According to rev-vdW-DF2//r2SCAN+rVV10, the etch step (*Si)GeH2Cl + HF(g) → *SiH + GeH2ClF(g) (HF breaking the last Ge-Si back bond) on Si(111) with a single hydrogen atom chemisorbed on each first-layer silicon atom (periodic slab with a lateral area of 1.15 nm²) (remark: not checked against measurements) has an adsorption energy before reaction (negative if bound) of -0.30 eV, a reaction energy (from the separated reactants to the separated products) of 0.02 eV, a reaction energy (from the separated reactants to the adsorbed products, before desorption) of -0.16 eV and a desorption energy of the gaseous product of 0.17 eV.
At the HSE06-D3(BJ)//r2SCAN+rVV10 level, the etch step (*O)SiF3 + H2O(g) → *OH + SiF3(OH)(g) (H2O breaking the last Si-O back bond; once the site has reacted with 1 HF) on amorphous SiO2 with 4.1 OH per nm² (at a site where one Si atom starts bonded to F at 1.56, F at 1.57, F at 1.57, O at 1.59 Å, 1.45 nm² cell) (remark: not checked against measurements; one patch of a glass that a learned potential made; one site of one small amorphous model; the surface is metastable, as it has a lower form) shows an adsorption energy before reaction (negative if bound) of -0.78 eV, a reaction energy (from the separated reactants to the separated products) of 0.32 eV, a reaction energy (from the separated reactants to the separated products, at the best site found) of 0.21 eV, a reaction energy (from the separated reactants to the adsorbed products, before desorption) of -0.64 eV and a desorption energy of the gaseous product of 0.97 eV.
At the r2SCAN+rVV10 level, the etch step *Zn + *OH + HI(g) → *Zn-I + H2O(g) (HI turning OH into H2O, with its I going to Zn) on amorphous InGaZnO<sub>4</sub> surface with an OH density of 6.9 nm⁻² (lateral cell area of 1.16 nm²) (remark: not checked against measurements; one patch of a glass that a learned potential made; the surface is metastable, as it has a lower form) shows an adsorption energy before reaction (negative if bound) of -0.43 eV, a reaction energy (from the separated reactants to the separated products) of -1.03 eV, a reaction energy (from the separated reactants to the adsorbed products, before desorption) of -1.32 eV and a desorption energy of the gaseous product of 0.29 eV.
According to HSE06-D3(BJ)//r2SCAN+rVV10, the reaction N-AlMeCl* + NH3 → N-AlCl(NH2)* + CH4 (co-reactant's ligand exchange; following N-H* + AlMe2Cl → N-AlMeCl* + CH4; the grafted Al is bonded to one N and one NH2 of the surface) on AlN(10-10) with adsorbed NH<sub>2</sub> (one per top Al) and H (one per top N) (0.93 nm² slab cell) (remark: not checked against measurements) has an adsorption energy before reaction (negative if bound) of -0.45 eV, a reaction energy (from the separated reactants to the separated products) of -1.01 eV, a reaction energy (from the separated reactants to the separated products, at the best site found) of -1.08 eV, a reaction energy (from the separated reactants to the adsorbed products, before desorption) of -1.25 eV and a desorption energy of the gaseous product of 0.24 eV.